* ordered W0.5Mo0.5Se2 (P-6m2), holes: HSE06 + SOC thermoelectric power at 900 K and a carrier density of 1e+18 cm⁻³ 624 uV/K, thermoelectric power at 900 K and a carrier density of 1e+19 cm⁻³ 432 uV/K, thermoelectric power at 900 K and a carrier density of 1e+20 cm⁻³ 239 uV/K, thermoelectric power at 900 K and a carrier density of 1e+21 cm⁻³ 90 uV/K
* monoclinic GaTe (C2/m), holes: r²SCAN + SOC thermoelectric power at 900 K and a carrier density of 1e+18 cm⁻³ 609 uV/K, thermoelectric power at 900 K and a carrier density of 1e+19 cm⁻³ 414 uV/K, thermoelectric power at 900 K and a carrier density of 1e+20 cm⁻³ 220 uV/K, thermoelectric power at 900 K and a carrier density of 1e+21 cm⁻³ 70 uV/K
* GeO8S2 (C2/c), electrons: HSE06 + SOC thermoelectric power at 900 K and a carrier density of 1e+18 cm⁻³ -671 uV/K, thermoelectric power at 900 K and a carrier density of 1e+19 cm⁻³ -473 uV/K, thermoelectric power at 900 K and a carrier density of 1e+20 cm⁻³ -280 uV/K, thermoelectric power at 900 K and a carrier density of 1e+21 cm⁻³ -119 uV/K
* double perovskite Cl6Cs2KSc, electrons: HSE06 + SOC thermoelectric power at 900 K and a carrier density of 1e+18 cm⁻³ -813 uV/K, thermoelectric power at 900 K and a carrier density of 1e+19 cm⁻³ -614 uV/K, thermoelectric power at 900 K and a carrier density of 1e+20 cm⁻³ -416 uV/K, thermoelectric power at 900 K and a carrier density of 1e+21 cm⁻³ -215 uV/K
* MgO3Zn2 (Imm2), electrons: r²SCAN + SOC thermoelectric power at 900 K and a carrier density of 1e+18 cm⁻³ -472 uV/K, thermoelectric power at 900 K and a carrier density of 1e+19 cm⁻³ -277 uV/K, thermoelectric power at 900 K and a carrier density of 1e+20 cm⁻³ -112 uV/K
* Re4Si7 (Cm), electrons: HSE06 + SOC thermoelectric power at 900 K and a carrier density of 1e+18 cm⁻³ 0 uV/K, thermoelectric power at 900 K and a carrier density of 1e+19 cm⁻³ -85 uV/K, thermoelectric power at 900 K and a carrier density of 1e+20 cm⁻³ -221 uV/K, thermoelectric power at 900 K and a carrier density of 1e+21 cm⁻³ -94 uV/K
* Sb2SeS2 (C2/m), holes: HSE06 + SOC thermoelectric power at 900 K and a carrier density of 1e+18 cm⁻³ 664 uV/K, thermoelectric power at 900 K and a carrier density of 1e+19 cm⁻³ 469 uV/K, thermoelectric power at 900 K and a carrier density of 1e+20 cm⁻³ 278 uV/K, thermoelectric power at 900 K and a carrier density of 1e+21 cm⁻³ 124 uV/K
* Ca2ZnPN (P21/m), electrons: r²SCAN + SOC (remark: The undoped crystal's own electrons and holes change the coefficient by 10 μV/K or more up to 10¹⁸ per cm³ at 900 K, and the second set's often at heavier doping and lower temperature too. Those values hang on the gap, and on giving electrons and holes the same relaxation time. r2SCAN usually makes a gap too narrow. HSE06 gives these bands a gap of 1.69 eV) thermoelectric power at 900 K and a carrier density of 1e+18 cm⁻³ -676 uV/K, thermoelectric power at 900 K and a carrier density of 1e+19 cm⁻³ -557 uV/K, thermoelectric power at 900 K and a carrier density of 1e+20 cm⁻³ -361 uV/K, thermoelectric power at 900 K and a carrier density of 1e+21 cm⁻³ -170 uV/K